| crystal | system | theory | remark | result |
|---|---|---|---|---|
| non-crystalline InGaZnO$_{4}$ with 6.9 surface OH groups per square nanometer | reaction [C4H9S]* + HfCl4 → Cl* + [C4H9S]HfCl3 at a full inhibitor layer of butanethiol (bound by BuSH + OH* → C4H9S* + H2O; 5.2 per nm²), less one molecule per cell,, A = 1.16 nm² per cell | optB88-vdW//r²SCAN+rVV10 | not checked against measurements; in the adsorbed product the ligand only bridges to the surface; one patch of a glass that a learned potential made; the slab has a lower form | ΔE$_{rxn}$ (separated reactants → adsorbed products) -0.80 eV |
| dissociation of adsorbed NH$_{2}$N into adsorbed NH$_{2}$ and N on Ru(10-11) | - | rev-vdW-DF2 | not checked against measurements | ΔE of reaction with adsorbates at infinite separation -1.78 eV |
| methylated amorphous SiO2 (a model of SiOCH), with 2.8 Si-CH3 and 1.4 OH per nm² | reaction SiMe3(NHSiMe3) → hmds* + H* (by N-H scission, opening one of the surface's Si-O bonds; SiMe3(NHSiMe3) = hexamethyldisilazane), 1.45 nm² cell | rev-vdW-DF2//r²SCAN+rVV10 | not checked against measurements; one patch of a glass that a learned potential made; the slab may have a lower form | ΔE$_{rxn}$ (separated reactants → adsorbed products) 1.06 eV |
| amorphous Al2O3 with 7.2 OH per nm² | reaction [C4H9O3P]H* + MoO2Cl2 → [C4H9O3P]MoO2Cl* + HCl at a full inhibitor layer of butylphosphonic acid (bound by BuPO3H2 + OH* → PC4H10O3* + H2O; 5.4 per nm²), less one molecule per cell,, 1.11 nm² cell | HSE06-D3(BJ)//r²SCAN+rVV10 | not checked against measurements; one patch of a glass that a learned potential made; the reference layer relaxed to a lower form; the slab has a lower form | ΔE$_{rxn}$ (separated reactants → adsorbed products) -0.44 eV; reaction energy from the separated reactants to the separated products -0.49 eV |
| bare Mo(110) slab | reaction MoCl5 → MoCl4* + Cl* at a full inhibitor layer of 3-hexyne (bound by hexyne → C6H9* + ½ H2; 3.3 per nm²), A = 1.54 nm² per cell | r²SCAN+rVV10 | not checked against measurements; a product has no bond to the surface, and might desorb | ΔE$_{rxn}$ (separated reactants → adsorbed products) -2.23 eV |
| dissociation of adsorbed BH$_{2}$Cl into adsorbed BH$_{2}$ and Cl on W(110) | - | r²SCAN+rVV10//rev-vdW-DF2 | not checked against measurements | ΔE of reaction with adsorbates at infinite separation -0.99 eV |
| Al(acac)I* → Al(acac)* + I* on the Al/Ni-terminated NiAl(110) surface | acac: acetylacetonate | r²SCAN+rVV10//rev-vdW-DF2 | this method puts whole depositions too far uphill | ΔE of reaction with adsorbates at infinite separation -0.08 eV |
| dissociation of adsorbed RuCl2(CO)2 into adsorbed RuCl(CO)2 and adsorbed Cl on the Ru/Si-terminated (110) surface of CsCl-type RuSi | - | RPBE//rev-vdW-DF2 | this method puts whole depositions too far uphill | ΔE of reaction with adsorbates at infinite separation -0.06 eV |
| surface reaction MoO$_{2}$(NH$_{3}$)Cl(ads) → MoO$_{2}$Cl(ads) + NH$_{3}$(ads) on Mo/N-terminated β-Mo$_{2}$N(001) | - | RPBE//rev-vdW-DF2 | this method puts whole depositions too far uphill; the program warned about an electronic state | ΔE of reaction with adsorbates at infinite separation -0.02 eV |
| non-crystalline TiO$_{2}$ with 4.1 surface OH groups per square nanometer | reaction MoCl5 → MoCl4* + Cl* at a full inhibitor layer of ethanol (bound by EtOH + OH* → C2H5O* + H2O; 4.1 per nm²), less one molecule per cell,, A = 1.46 nm² per cell | r²SCAN+rVV10 | not checked against measurements; one patch of a glass that a learned potential made | ΔE$_{rxn}$ (separated reactants → adsorbed products) -2.08 eV |
| the reaction C2H5* → C2H4* + H* on Ir(211) | - | optB88-vdW//rev-vdW-DF2 | not checked against measurements | ΔE of reaction with adsorbates at infinite separation -0.67 eV |
| AlN(0001) slab in which three of every four top aluminum atoms carry NH$_{2}$ and the fourth carries NH$_{3}$ | reaction N-H* + Mo(NtBu)2(NMe2)2 → N-Mo(NtBu)2(NMe2)* + HNMe2 (Mo(NtBu)2(NMe2)2 = bis(tert-butylimido)bis(dimethylamido)molybdenum), A = 1.00 nm² per cell | rev-vdW-DF2//r²SCAN+rVV10 | not checked against measurements; the polar slab has an unscreened field | reaction energy from the separated reactants to the separated products -0.41 eV |